First-principles data

Crystal  System  Theory  Remark  Net spin moment (charge state 0) [μB]  Length of the N atom's shortest bond, to Si (charge state 0) [Å]  Intrinsic atomic orbital (IAO) charge of the N atom (charge state 0) [e]  Largest Hirshfeld spin of one atom, on N (charge state 0) [μB]
O vacancy with added N near the amorphous HfO$_2$/amorphous SiO$_2$ interface  1.5 Å deep in a-SiO$_2$, measured from interface 1  HSE06 hybrid DFT  one site in one model  1  1.774  -0.78  0.65